| Crystal | Symmetry | Method | Result |
|---|---|---|---|
| Sn3TeSe5 | P3m1 | r²SCAN+D3(BJ) | ρ_calc 5.940 g/cm³; mean nearest-neighbor separation 2.744 Å; a-axis length 3.866 Å; lattice parameter c 18.98 Å; mean bond length between the Sn site and its 6 nearest neighbours 2.754 Å |
| ordered Sn0.25Ge0.75Te2 | P-4 | PBEsol | ρ_calc 5.667 g/cm³; mean nearest-neighbor separation 2.619 Å; lattice parameter c 11.23 Å; mean bond length between the Te site and its 2 nearest neighbours 2.650 Å |
| ordered Ca2BO3Br0.5Cl0.5 | P3m1 | r2SCAN | ρ_calc 3.001 g/cm³; mean nearest-neighbor separation 1.889 Å; a-axis length 5.118 Å; lattice parameter c 9.592 Å; mean radius of the first coordination shell around the calcium site 2.504 Å |
| InSbGeSe4 | R3m | r²SCAN+rVV10 | ρ_calc 5.932 g/cm³; mean nearest-neighbor separation 2.747 Å; a-axis length 3.987 Å; lattice parameter c 38.13 Å; mean radius of the first coordination shell around the selenium site 2.828 Å |